First-principles data

ZrTe, neutral Zr-on-Te antisite in a sheet, 36-atom cell, Zr-rich by PET-OMat-S (machine-learned potential) → E_f 1.53 eV
MgGa2SnN4 (No. 6), neutral Mg antisite on the Sn site (Mg_Sn), 32-atom cell, from the pure elements by revTPSS (remark: doubtful: it includes the strain energy of another functional's geometry) → E_f 1.34 eV
V2Ru3In (P4/mmm), neutral Ru vacancy (4-fold site), 24-atom cell, from the pure elements by PBEsol → E_f 1.24 eV
Sc8SnSb5 (No. 82), neutral N in an interstitial position (N_i), 28-atom cell, from the pure elements by HSE06 (remark: doubtful: it includes the strain energy of another functional's geometry) → E_f -0.57 eV
Ba2Ga3Si (P-6m2), neutral Ga vacancy (site 1 of 3), 24-atom cell, from the pure elements by LDA (remark: doubtful: it includes the strain energy of another functional's geometry) → E_f 1.72 eV
Nb14WZn (P4/mmm), neutral Nb vacancy (site 3 of 5), 32-atom cell, from the pure elements by r2SCAN+D3(BJ)+SOC (remark: doubtful: it includes the strain energy of another functional's geometry) → E_f 2.55 eV
MgPtPd4 (No. 65), neutral B in an interstitial position (B_i), 36-atom cell, from the pure elements by r2SCAN+D3(BJ)-ATM (remark: doubtful: it includes the strain energy of another functional's geometry) → E_f -1.09 eV
La2Ni2Ga (No. 65), neutral Ni antisite on the Ga site (Ni_Ga), 30-atom cell, from the pure elements by r2SCAN → E_f 1.33 eV
Y4SiSbTe2 (No. 10), neutral Si antisite on the Te site (Si_Te) (site 1 of 2), 32-atom cell, from the pure elements by PBEsol → E_f 1.53 eV
TaMo4Si3 (No. 15), neutral Si vacancy (V_Si) (next to 8 Mo and 2 Ta), 32-atom cell, from the pure elements by PBEsol → E_f 3.34 eV
Cs2CuAuCl2Br4 (No. 139), neutral Br vacancy (V_Br), 30-atom cell, from the pure elements by HSE06 (remark: doubtful: it includes the strain energy of another functional's geometry) → E_f 0.75 eV
Ca2La4As3N2 (I4/mmm), neutral La vacancy, 33-atom cell, from the pure elements by r2SCAN+D3(BJ)+SOC (remark: doubtful: it includes the strain energy of another functional's geometry) → E_f 2.16 eV
Ti5Si3O (P63/mcm), neutral N interstitial, 36-atom cell, from the pure elements by r2SCAN+rVV10 → E_f -0.25 eV
ordered Hf0.75Zr0.25S1.5Se0.5 (No. 156), neutral Zr antisite on the Hf site (Zr_Hf) (site 3 of 3), 36-atom cell, from the pure elements by mBEEF (remark: doubtful: it includes the strain energy of another functional's geometry) → E_f -0.06 eV
Li2HOCl (P4mm), neutral H vacancy, 40-atom cell, from the pure elements by r2SCAN+D4 (remark: doubtful: it includes the strain energy of another functional's geometry) → E_f 2.73 eV
CsNaHgS2 (No. 12), neutral Na vacancy (V_Na), 30-atom cell, from the pure elements by r2SCAN+rVV10 → E_f 3.43 eV
TiMo5Al2 (No. 166), neutral Mo vacancy (V_Mo) (next to 4 Al, 9 Mo and 1 Ti), 32-atom cell, from the pure elements by PET-OMAD-S (machine-learned potential) → E_f 1.41 eV
MoCuAl4 (No. 139), neutral Cu vacancy (V_Cu), 24-atom cell, from the pure elements by SevenNet-0 (machine-learned potential) (remark: doubtful: it relaxed to a cell whose proportions differ from the given one's by over 8%) → E_f 0.49 eV
Ge2SSe (P3m1), neutral Se vacancy (site 3 of 3), 48-atom cell, from the pure elements by r2SCAN (remark: doubtful: it includes the strain energy of another functional's geometry) → E_f 2.22 eV
MgLa2Au3Ga4 (P-4m2), neutral La vacancy, 30-atom cell, from the pure elements by PET-OMat-S (machine-learned potential) → E_f 3.45 eV
CrCuAl (No. 129), neutral Cu antisite on the Al site (Cu_Al), 24-atom cell, from the pure elements by r2SCAN (remark: doubtful: the cells may be in different spin or electronic states, so their differences needn't come from the stated change) → E_f -0.22 eV
Y8IrZn2 (No. 2), neutral Zn vacancy (V_Zn), 33-atom cell, from the pure elements by r2SCAN → E_f 1.50 eV
RbLiZnSe2 (No. 119), neutral Zn antisite on the Li site (Zn_Li), 25-atom cell, from the pure elements by PBEsol → E_f 2.74 eV
AgCuHgGeTe4 (No. 82), neutral Ag vacancy (V_Ag), 32-atom cell, from the pure elements by PBEsol+D3(BJ) (remark: doubtful: it includes the strain energy of another functional's geometry) → E_f 0.43 eV
Ta2NbVO10 (Amm2), neutral O vacancy (site 4 of 6), 28-atom cell, from the pure elements by PBEsol → E_f 5.13 eV
Cs2IrFCl5 (No. 107), neutral Cl vacancy (V_Cl) (site 1 of 2), 36-atom cell, from the pure elements by vdW-DF-cx (remark: doubtful: it includes the strain energy of another functional's geometry) → E_f 2.65 eV
Ti6Ga2O (No. 225), neutral Ga vacancy (V_Ga), 36-atom cell, from the pure elements by PBEsol (remark: doubtful) → E_f 4.36 eV
Ga2MnWO8 (No. 65), neutral H in an interstitial position (H_i), 24-atom cell, from the pure elements by PBEsol (remark: doubtful) → E_f -0.90 eV
Na2YAgI6 (No. 146), neutral O in an interstitial position (O_i), 30-atom cell, from the pure elements by SevenNet-l3i5 (machine-learned potential) → E_f -0.71 eV
Ta3Nb8 (C2/m), neutral Nb vacancy (next to 4 Nb and 4 Ta), 33-atom cell, Ta-rich by HSE06 (remark: doubtful: it includes the strain energy of another functional's geometry) → E_f 3.09 eV
cobalt antimonate (No. 162), neutral Sb vacancy (V_Sb), 27-atom cell, from the pure elements by LDA (remark: not the ground state; doubtful: it includes the strain energy of another functional's geometry) → E_f 6.42 eV
Pb5Sn3SSe7 (No. 6), neutral Sn self-interstitial (Sn_i), 32-atom cell, from the pure elements by PBEsol → E_f 2.47 eV